Simulation summary

r2SCAN-L predicts that La3FeRu2Co6 (C2/m) (remark: doubtful: it includes the strain energy of another functional's geometry) has a ΔHf of -0.08 eV/atom.